Computed values

Calculations on a C dangling bond (backed by three Si) near the interface of SiO2 on the polar faces of 4H-SiC (model 2) (0.8 Å into the 4H-SiC from interface 2, the C face, (000-1), of 4H-SiC against SiO2, total charge 0, reaction: C• + H2 → C-H + H) with r2SCAN meta-GGA (remark: one path at one site in one model; the start is hardly a minimum; the same calculation in HSE06 missed its lab check) yield a formation energy of the initial state from the neutral dangling bond and gas-phase H2 of 0.88 eV.